DFT results

| crystal | symmetry | case | method | volume [Å³ per atom] |
|---|---|---|---|---|
| monoclinic F<sub>6</sub>LaLu | P2/m | - | DFT-PBEsol | 15.6 |
| trigonal Co<sub>5</sub>Ru | P-3m1 | - | SevenNet-l3i5 (machine-learned potential) | 11.6 |
| MgZn3S3Se | Pm | - | DFT-PBE | 21.8 |
| monoclinic AlIn<sub>3</sub>N<sub>4</sub> | Pm | -1.5% biaxial strain in the (001) plane | GFN1-xTB (tight binding) | 15.8 |
| monoclinic CSi<sub>2</sub> | Cm | - | DFT (LDA) | 13.0 |
| LuV4Fe2Si6 | Immm | - | DFT-PBE | 13.9 |
| hexagonal LaCl3 | P63/m | -1.6% biaxial strain in the (0001) plane | DFT-PBE | 26.9 |
| rhombohedral Mg<sub>3</sub>O<sub>5</sub>Zn<sub>2</sub> | R-3m | at 8 GPa | PET-OMAD-S+D3(BJ) (machine-learned potential) | 8.9 |